Calculated properties

trigonal SnSi2CGe2 (P3m1); PBE; density of states within about 0.2 eV of the Fermi energy 0.273 states/eV per atom